Simulation summary

| crystal | case | theory | remark | result | experiment |
|---|---|---|---|---|---|
| interstitial hydrogen in amorphous indium gallium zinc oxide (In:Ga:Zn = 3:1:1) | site-averaged | r2SCAN + transition-state theory | a learned potential made the glass; not checked against measurements; in r2SCAN it would probably ionise first at some sites | log10(k/s⁻¹) of the lowest-barrier metal-to-metal H hop at 100 °C, q = -1 3.4; log10(k/s⁻¹) of the lowest-barrier metal-to-metal H hop at 250 °C, q = -1 6.0; log10(k/s⁻¹) of the lowest-barrier metal-to-metal H hop at 400 °C, q = -1 7.6 | - |
| amorphous InGaZnO4 of low density (4.75 g/cm³) | Ga atom (bonded to 4 O at 1.82 to 1.87 Å), defect-free, quenched sample 2 | DFT (r2SCAN) | such values missed their lab check; a learned potential made the glass | C_Q (e²qQ/h) of ⁷¹Ga 23.6 MHz; η (EFG) 0.43 | - |
| sapphire (Al₂O₃) | Sb substitutional on Al, neutral, defect concentration 1 × 10²⁰ cm⁻³ | PBEsol (partly with r2SCAN force constants) + T-matrix and Boltzmann transport | the same calculation in r2SCAN missed its lab check; may not be converged in the phonon mesh | in-plane (⊥ c) lattice thermal conductivity at 300 K 25.0 W/(m·K); lattice thermal conductivity along the c axis at 300 K 25.0 W/(m·K) | - |
| sublimation 1/2 Al2(C2H7N2)2(Me)4(s) → AlC4H13N2(g) (C2H7N2 has SMILES CN(C)[NH-]) | molecular crystal (hypothetical), prototype: Ga analogue, space group: P-1, f.u. per primitive cell: 1 | r2SCAN-D4//rev-vdW-DF2 | the same calculation in rev-vdW-DF2 missed its lab check on differences between like compounds | vibrationless sublimation energy Δ_subE at 0 K 158.0 kJ/mol; heat of sublimation at 298 K 150.5 kJ/mol | - |
| isolated slab of 2 cation layers cleaved from bulk Fm-3m fluorite CeO₂ parallel to (111) | nothing adsorbed on either face | HSE06 on r2SCAN+rVV10 geometries | not checked against measurements | surface formation energy (mean of both faces) 0.81 J/m2; energy relative to the bulk cubic (fluorite, Fm-3m) phase 642.1 meV per cation; absolute difference in E_vac between the top and bottom surfaces 0.00 eV | - |
| O vacancy near the interface of a HfO₂ and SiO₂ bilayer on Si(110), HfO₂ outermost | in amorphous HfO₂, 3.5 Å from the first SiO₂/HfO₂ interface (interface 2), site coordinated by 3 Hf | hybrid DFT (HSE06) | one site in one model; the defect moves or rebonds away from this site; this method missed its lab check | isotropic 177Hf hyperfine splitting constant of the atom bearing the most spin density, in the +1 charge state 195.6 MHz | - |
| Ge-I | substitutional Mn impurity | DD-RSH-CAM | an unsure finite-size correction; spin-orbit coupling matters here, and is left out; less sure for a partly filled d or f shell; a charge may not be stable; this method missed its lab check | E(−1/−2) - E_VBM 0.68 eV; E_CBM - E(−1/−2) 0.03 eV | Ge (Fd-3m): defect level above the valence band 0.16 eV (for Mn, double acceptor, first level (0/-)), defect level below the conduction band 0.37 eV (for Mn, double acceptor, second level (-/2-)) |
| SiCl₂(a) → SiCl(a) + Cl(a) on NiSi(111)-Ni/Si | - | optB88-vdW//rev-vdW-DF2 | not checked against measurements | ΔEr (each adsorbed species calculated separately) -0.74 eV | - |
| gas-phase reaction CH3C(CH3)O → CH3C(CH2)O + H | - | a collision-limit estimate on ωB97M(2)//PBE0-D3(BJ) with Lindemann falloff | not checked against measurements | log10 of an upper bound on the rate constant in s⁻¹ at 300 °C, in 100 Pa of N₂ -20.1 | - |
| gaseous Ir(iPr-amd)⁻ | doublet, rearranged, anion of: (N,N'-diisopropylacetamidinato)iridium | ωB97X-D3(BJ) | a ground state's spin is unsure | ZPE correction 6.634 eV | - |
| additional Li atom in organosilicate glass (SiCOH) with a 25% fraction of CH₂ bridging groups | charge state +1, EF at midgap, averaged over the lowest-energy site of each cell | HSE06 on r2SCAN geometries | not checked against measurements; the glass is a bond-switching model | solution energy (atomic Li reference) -2.79 eV | - |
| gas-phase dissociative electron attachment e⁻ + ZnMe(NCO) → Zn(NCO) + CH3⁻ | - | B2GP-PLYP-D3(BJ)//ωB97X-D3(BJ) | not checked against measurements | minimum energy thermochemically required for the reaction at 0 K 3.30 eV | - |